{"formula": "rhombohedral Fe4Si3Sn", "sg": "R3", "xc": "PBE+rVV10L", "net magnetization [μB/atom]": 0.51}
{"formula": "In2PAs", "sg": "R3m", "case": "neutral As-on-In antisite (next to 4 As), 32-atom cell, from the pure elements", "xc": "PET-OMat-S (machine-learned potential)", "E_form [eV]": 1.34}
{"formula": "orthorhombic Ir2Ni3PdSi3", "sg": "Amm2", "xc": "DFT (r2SCAN)", "average distance from Ir to its 11 nearest neighbors [Å]": 2.655}
{"formula": "rock-salt ZnO", "sg": "Fm-3m", "case": "(110) surface, 7.7 Å film", "xc": "PBE+D3", "calculated energy band gap [eV]": 0.00, "experimental value": "bulk ZnO (phase not stated): band gap = 3.44 eV (direct, extrapolated to 0 K)"}
{"formula": "GeSb2Se4", "sg": "R3m", "xc": "rVV10", "cell length a [Å]": 4.088, "lattice constant c [Å]": 39.50}
{"formula": "GaIn6P7", "sg": "R3m", "case": "neutral P vacancy (site 1 of 7), 42-atom cell", "xc": "DFT-PBEsol", "calculated largest spacing between adjacent energy levels near the Fermi level [eV]": 0.293, "calculated HOMO-LUMO energy gap ΔEHL [eV]": 0.000}
{"formula": "hexagonal CN2Ta3", "sg": "P-6m2", "case": "neutral v_N center, 24-atom cell", "xc": "DFT-PBE", "average nearest-neighbor outward relaxation at the defect site [Å]": 0.021, "largest host-atom relaxation distance [Å]": 0.022}
{"formula": "orthorhombic C4Ta3Ti", "sg": "Pmmm", "case": "neutral Ti_Ta center (site 1 of 2), 32-atom cell, from the pure elements", "xc": "PW91", "remark": "doubtful: it includes the strain energy of another functional's geometry", "E_form [eV]": -0.82}
{"formula": "monoclinic Co2NiPt3", "sg": "C2/m", "case": "(100) slab, 19.6 Å film", "xc": "DFT-PBEsol", "WF [eV]": 5.49}
{"formula": "monoclinic AgCo2LiO4", "sg": "C2/m", "xc": "DFT-PBEsol", "effective mass of electrons [m_e]": 0.90}
{"formula": "Si4Ge3Sn", "sg": "R3m", "case": "neutral Sn interstitial, 32-atom cell, from the pure elements", "xc": "DFT-PBE", "E_form [eV]": 3.40}
{"formula": "hexagonal lithium persulfide", "sg": "P-62m", "xc": "DFT-PBEsol", "volume per atom [Å3/atom]": 16.5}
{"formula": "zincblende gallium bismuthide", "sg": "F-43m", "case": "(110) slab, 13.4 Å film", "xc": "DFT-PBE", "remark": "doubtful", "electronic density of states near the Fermi level (within about 0.2 eV) [states/eV per atom]": 0.046}
{"formula": "fluorite-type Al2Cu", "sg": "Fm-3m", "case": "(110) surface, 8.2 Å film", "xc": "DFT (r2SCAN)", "specific surface energy [J/m^2]": 1.48}
{"formula": "cristobalite-like GeSe2", "sg": "I-42d", "case": "(110) surface, 10.2 Å film", "xc": "DFT-PBEsol", "average nearest-neighbor distance [Å]": 2.315, "distance between the top and bottom atomic planes of the slab [Å]": 9.912, "smallest interatomic separation [Å]": 2.166}
{"formula": "FeSi-type ruthenium monosilicide", "case": "(001) slab, 9.4 Å film", "xc": "LAK", "remark": "doubtful: it includes the strain energy of another functional's geometry", "specific surface energy [J/m^2]": 2.03}